Simulation summary

Compound; Symmetry; Method; Shear elastic modulus [GPa]; Young's modulus (Y) [GPa]
Ti2Sn3; Cmce; r2SCAN; 52; 132
cubic Laves phase ScAl2; -; r2SCAN; 80; 187
Mn2Si; P63/mmc, #194; r2SCAN; 82; 210
Ti2VPd; Fm-3m; r2SCAN; 53; 141